{"compound": "SrAu2ZnGa", "space_group": "#119", "system": "In substituting for Ga (In_{Ga}), substitution level 1/5", "method": "HSE06", "ΔE_sub [eV]": 0.09}
{"compound": "CaV3Sb4", "space_group": "#69", "system": "Nb substituting for vanadium (Nb_{V}) (site 1 of 2), substitution level 1/12", "method": "PET-OMAD-S (machine-learned potential)", "ΔE_sub [eV]": -0.09}
{"compound": "Cs2Sr2AsBi", "space_group": "#99", "system": "Sn substituting for Bi (Sn_{Bi}), substitution level 1/4", "method": "vdW-DF-cx", "remark": "doubtful: it includes the strain energy of another functional's geometry", "ΔE_sub [eV]": 1.54}
{"compound": "YCuAl", "space_group": "#157", "system": "In substituting for Al (In_{Al}), substitution level 1/9", "method": "r²SCAN+SOC", "ΔE_sub [eV]": 0.04}
{"compound": "Ag2GeSTe2", "space_group": "#8", "system": "Mg substituting for Ag (Mg_{Ag}), substitution level 1/12", "method": "HSE06", "ΔE_sub [eV]": -1.35}
{"compound": "AuAg2In", "space_group": "I4/mmm", "system": "Ni substituting for Ag, 1 in 18", "method": "PBEsol", "ΔE_sub [eV]": 0.39}
{"compound": "Sc9In3O2", "space_group": "P-3m1", "system": "S substituting for O, 1 in 4", "method": "SevenNet-0 (machine-learned potential)", "ΔE_sub [eV]": 2.90}
{"compound": "dimagnesium carbide", "space_group": "#225", "system": "Pd substituting for Mg (Pd_{Mg}), substitution level 1/32", "method": "PBEsol", "remark": "doubtful", "ΔE_sub [eV]": 1.63}
{"compound": "HgZn4Te5", "space_group": "#119", "system": "S substituting for Te (S_{Te}) (site 1 of 3), substitution level 1/25", "method": "r2SCAN", "ΔE_sub [eV]": -0.45}
{"compound": "Tl2SnTe5", "space_group": "#69", "system": "Bi substituting for Te (Bi_{Te}) (4-fold site), substitution level 1/20", "method": "HSE06", "remark": "doubtful: it includes the strain energy of another functional's geometry", "ΔE_sub [eV]": 0.06}
{"compound": "triiron aluminide", "space_group": "#225", "system": "Sc substituting for Al (Sc_{Al}), substitution level 1/8", "method": "PBEsol", "ΔE_sub [eV]": 1.19}
{"compound": "strontium dialuminate", "space_group": "#15", "system": "Na substituting for Sr (Na_{Sr}), substitution level 1/4", "method": "WC", "remark": "doubtful: it includes the strain energy of another functional's geometry", "ΔE_sub [eV]": 5.46}
{"compound": "Cu3NbSeTe3", "space_group": "R3m", "system": "Sb substituting for Se, 1 in 4", "method": "MACE-MPA-0 (machine-learned potential)", "ΔE_sub [eV]": 1.75}
{"compound": "La3TiAlS7", "space_group": "P63", "system": "Br substituting for S (site 3 of 3), 1 in 14", "method": "r2SCAN", "ΔE_sub [eV]": 0.59}
{"compound": "V2Ru3", "space_group": "#139", "system": "Zr substituting for vanadium (Zr_{V}), substitution level 1/10", "method": "HSE06", "ΔE_sub [eV]": 0.24}
{"compound": "Li3AlGa2O6", "space_group": "#12", "system": "Ni substituting for Li (Ni_{Li}) (site 2 of 2), substitution level 1/12", "method": "HSE06", "remark": "doubtful: it includes the strain energy of another functional's geometry", "ΔE_sub [eV]": 3.47}